DFT results

- substitutional Al atom in the top layer of Rh(110): r2SCAN+rVV10 on rescaled rev-vdW-DF2 geometries (remark: the same calculation in rev-vdW-DF2 missed its lab check on pure metals) energy to replace one rhodium atom with aluminum using the elemental solids as reservoirs -2.46 eV
- In substituting for one Si atom at a depth of 0.3 Å in Ni/Si-terminated NiSi(111), b < a < c setting: BEEF-vdW on rescaled rev-vdW-DF2 geometries (remark: the same calculation in rev-vdW-DF2 missed its lab check on pure metals) substitutional incorporation energy (In source: gaseous InH3 minus 3/2 H2, Si sink: crystalline Si) -2.07 eV, E_seg (vs. equivalent site 4.9 Å deep, negative when this site is preferred) -1.37 eV
- N_Al in IrAl(110) (top surface layer, Al/Ir-terminated), relaxed N position: off-site: rev-vdW-DF2 (remark: this method missed its lab check on pure metals; metastable, as the impurity lies lower away from the site) substitutional incorporation energy (N source: gaseous NH3 minus 3/2 H2, Al sink: crystalline Al) 4.52 eV, E_seg (vs. equivalent site 4.4 Å deep, negative when this site is preferred) -1.44 eV
- single N dopant replacing a host atom 4.4 Å under the Ru(10-11) surface, relaxed N position: off-site: rev-vdW-DF2 (remark: this method missed its lab check on pure metals) substitutional incorporation energy (N source: gaseous NH3 minus 3/2 H2, Ru sink: crystalline Ru) 4.07 eV
- Ta in place of one Ir atom 0.7 Å below the stepped Ir(211) surface: r2SCAN+rVV10 on rescaled rev-vdW-DF2 geometries (remark: the same calculation in rev-vdW-DF2 missed its lab check on pure metals) energy to replace one iridium atom with tantalum using the elemental solids as reservoirs -2.33 eV, E_seg (vs. equivalent site 4.6 Å deep, negative when this site is preferred) -0.20 eV
- single Co dopant replacing a host atom 4.6 Å under the Ta(110) surface: BEEF-vdW on rescaled rev-vdW-DF2 geometries (remark: the same calculation in rev-vdW-DF2 missed its lab check on pure metals; a lower magnetic state may have been missed) E_f(Co_Ta) referenced to solid Ta and FM bulk Co 0.00 eV
- substitutional As on one Si site 1.4 Å below the Si-terminated NiSi2(111) surface: RPBE on rescaled rev-vdW-DF2 geometries (remark: the same calculation in rev-vdW-DF2 missed its lab check on pure metals) substitutional incorporation energy (As source: gaseous AsH3 minus 3/2 H2, Si sink: crystalline Si) 0.66 eV, E_seg (vs. equivalent site 4.6 Å deep, negative when this site is preferred) 0.20 eV
- substitutional Ti on one Si site 4.5 Å below the Si-terminated CoSi2(111) surface: rev-vdW-DF2 (remark: this method missed its lab check on pure metals; the thin clean slab is slightly more stable with its upper planes slid) energy to replace one silicon atom with titanium using the elemental solids as reservoirs -0.21 eV, E_seg (vs. equivalent site 6.1 Å deep, negative when this site is preferred) 0.03 eV
- Ir substituting for one Ni atom at a depth of 2.1 Å in Al/Ni-terminated NiAl(110): RPBE on rescaled rev-vdW-DF2 geometries (remark: the same calculation in rev-vdW-DF2 missed its lab check on pure metals) Ir-for-Ni substitutional energy E_subst (reference states: pure solid Ir, pure ferromagnetic solid Ni) -0.46 eV, E_seg (vs. equivalent site 4.2 Å deep, negative when this site is preferred) 0.00 eV
- O in place of one Si atom 2.7 Å below the Si-terminated hexagonal MoSi2(10-11) surface, relaxed O position: off-site: rev-vdW-DF2 (remark: this method missed its lab check on pure metals; metastable, as the impurity lies lower away from the site) formation energy of substitutional O on the Si site relative to H2O(g) − H2(g) and Si(s) 2.10 eV, E_seg (vs. equivalent site 4.5 Å deep, negative when this site is preferred) -0.83 eV
- Si-terminated C54-TiSi2(111) with one Ti atom 4.7 Å below the surface replaced by Sn, indices refer to a cell with a < b < c: r2SCAN+rVV10 on rescaled rev-vdW-DF2 geometries (remark: the same calculation in rev-vdW-DF2 missed its lab check on pure metals; the clean surface is partly reconstructed) ΔE_sub for host + α-Sn(s) → Sn-substituted host + Ti(s) 4.92 eV
- substitutional I on one Si site 5.6 Å below the Si-terminated ZrSi2(021) surface, axes c < a < b: r2SCAN+rVV10 on rescaled rev-vdW-DF2 geometries (remark: the same calculation in rev-vdW-DF2 missed its lab check on pure metals) substitution energy of I for Si (I referenced to gas-phase HI minus ½ H2, Si to solid Si) 3.14 eV
- single Ga dopant replacing a host atom 2.5 Å under the Mo(111) surface: r2SCAN+rVV10 on rescaled rev-vdW-DF2 geometries (remark: the same calculation in rev-vdW-DF2 missed its lab check on pure metals) substitutional incorporation energy (Ga source: gaseous GaH3 minus 3/2 H2, Mo sink: crystalline Mo) -1.23 eV, E_seg (vs. equivalent site 5.2 Å deep, negative when this site is preferred) 0.03 eV
- Al/Co-terminated CoAl(110) with one Al atom 2.1 Å below the surface replaced by C, relaxed C position: off-site: RPBE on rescaled rev-vdW-DF2 geometries (remark: the same calculation in rev-vdW-DF2 missed its lab check on pure metals) C-on-Al formation energy E_form (chemical potentials: gas-phase CH4 − 2 H2 for C, elemental solid for Al) 4.36 eV, E_seg (vs. equivalent site 4.1 Å deep, negative when this site is preferred) -0.80 eV
- substitutional Ta on one Al site 2.3 Å below the Al-terminated θ-CuAl2(001) surface: RPBE on rescaled rev-vdW-DF2 geometries (remark: the same calculation in rev-vdW-DF2 missed its lab check on pure metals) energy to replace one aluminum atom with tantalum using the elemental solids as reservoirs 0.65 eV, E_seg (vs. equivalent site 4.7 Å deep, negative when this site is preferred) 0.20 eV
- Hf in place of one Ti atom 1.3 Å below the Al-terminated Al3Ti(110) surface: r2SCAN+rVV10 on rescaled rev-vdW-DF2 geometries (remark: the same calculation in rev-vdW-DF2 missed its lab check on pure metals) energy to replace one titanium atom with hafnium using the elemental solids as reservoirs 0.13 eV
- single O dopant replacing a host atom 3.7 Å under the Cu(110) surface, relaxed O position: off-site: rev-vdW-DF2 (remark: this method missed its lab check on pure metals) formation energy of substitutional O on the Cu site relative to H2O(g) − H2(g) and Cu(s) 2.51 eV
- Mo on W's site in amorphous W36Si14N50, mean over sites: DFT (r2SCAN) (remark: not checked against measurements; a learned potential made the glass) substitutional defect formation energy (bulk Mo and bulk W reservoirs) -0.34 eV
- Al-for-Ru substitution in amorphous Ru50Ta50, mean value over the sites sampled: PBEsol on r2SCAN geometries (remark: not checked against measurements; a learned potential made the glass; only 2 sites gave a value) substitutional defect formation energy (bulk Al and bulk Ru reservoirs) -0.58 eV
- substitutional Sn on one Si site 3.1 Å below the Si-terminated PtSi(011) surface, b < a < c setting: RPBE on rescaled rev-vdW-DF2 geometries (remark: the same calculation in rev-vdW-DF2 missed its lab check on pure metals) ΔE_sub for host + α-Sn(s) → Sn-substituted host + Si(s) 0.96 eV, E_seg (vs. equivalent site 5.1 Å deep, negative when this site is preferred) -0.03 eV
- substitutional F on one Sc site 2.6 Å below the Sc-terminated ScSi(010) surface, axes c < a < b, F relaxes off the site: BEEF-vdW on rescaled rev-vdW-DF2 geometries (remark: the same calculation in rev-vdW-DF2 missed its lab check on pure metals) substitution energy of F for Sc (F referenced to gas-phase HF minus ½ H2, Sc to solid Sc) 2.36 eV, E_seg (vs. equivalent site 4.8 Å deep, negative when this site is preferred) -0.09 eV
- substitutional S atom in the top layer of Pd(100), relaxed S position: off-site: rev-vdW-DF2 (remark: this method missed its lab check on pure metals) formation energy of substitutional S on the Pd site relative to H2S(g) − H2(g) and Pd(s) -1.51 eV, E_seg (vs. equivalent site 3.9 Å deep, negative when this site is preferred) -1.41 eV
- single I dopant replacing a host atom 4.4 Å under the W(110) surface: r2SCAN+rVV10 on rescaled rev-vdW-DF2 geometries (remark: the same calculation in rev-vdW-DF2 missed its lab check on pure metals) substitution energy of I for W (I referenced to gas-phase HI minus ½ H2, W to solid W) 5.20 eV
- W on Ta's site in amorphous Ru50Ta50, mean over sites: DFT (r2SCAN) (remark: not checked against measurements; a learned potential made the glass; only 2 sites gave a value) substitutional defect formation energy (bulk W and bulk Ta reservoirs) 0.74 eV
- P in place of one N atom 2.1 Å below the TiN(100) surface: rev-vdW-DF2 (remark: this method missed its lab check on pure metals) substitution energy (P taken from gaseous PH3 minus 3/2 H2, N returned to gaseous NH3 minus 3/2 H2) 3.37 eV, E_seg (vs. equivalent site 4.3 Å deep, negative when this site is preferred) -0.08 eV
- Cl in place of one Si atom in the top plane of the Si-terminated NbSi2(10-12) surface, Cl relaxes off the site: r2SCAN+rVV10 on rescaled rev-vdW-DF2 geometries (remark: the same calculation in rev-vdW-DF2 missed its lab check on pure metals) substitution energy of Cl for Si (Cl referenced to gas-phase HCl minus ½ H2, Si to solid Si) -1.07 eV, E_seg (vs. equivalent site 4.1 Å deep, negative when this site is preferred) -3.96 eV
- F_Si in TiSi(210) (top surface layer, Si/Ti-terminated), axes b < c < a, F relaxes off the site: rev-vdW-DF2 (remark: this method missed its lab check on pure metals) substitution energy of F for Si (F referenced to gas-phase HF minus ½ H2, Si to solid Si) -0.20 eV, E_seg (vs. equivalent site 5.0 Å deep, negative when this site is preferred) -1.62 eV
- Si-terminated tetragonal WSi2(112) with one W atom 5.1 Å below the surface replaced by Cu: BEEF-vdW on rescaled rev-vdW-DF2 geometries (remark: the same calculation in rev-vdW-DF2 missed its lab check on pure metals) energy to replace one tungsten atom with copper using the elemental solids as reservoirs 2.43 eV
- one molybdenum atom incorporated in MnP-type RhSi at the rhodium lattice site 0.8 Å below the (011) surface terminated by silicon, b < a < c setting: r2SCAN+rVV10 on rescaled rev-vdW-DF2 geometries (remark: the same calculation in rev-vdW-DF2 missed its lab check on pure metals) energy to replace one rhodium atom with molybdenum using the elemental solids as reservoirs 2.45 eV, E_seg (vs. equivalent site 3.3 Å deep, negative when this site is preferred) 0.35 eV
- Co/Si-terminated CoSi(100) with one Co atom 0.1 Å below the surface replaced by Ta: r2SCAN+rVV10 on rescaled rev-vdW-DF2 geometries (remark: the same calculation in rev-vdW-DF2 missed its lab check on pure metals; the slab may have a lower magnetic state; the clean slab may be magnetic) Ta-for-Co substitutional energy E_subst (reference states: pure solid Ta, pure ferromagnetic solid Co) 1.40 eV
- In-for-Ta substitution in amorphous Ru50Ta50, mean value over the sites sampled: DFT (r2SCAN) (remark: not checked against measurements; a learned potential made the glass; only 2 sites gave a value) substitutional defect formation energy (bulk In and bulk Ta reservoirs) 0.72 eV
- substitutional Pt at the Ru site 4.2 Å below the Ru/Si-terminated (110) surface of CsCl-type RuSi: RPBE on rescaled rev-vdW-DF2 geometries (remark: the same calculation in rev-vdW-DF2 missed its lab check on pure metals) energy to replace one ruthenium atom with platinum using the elemental solids as reservoirs 0.69 eV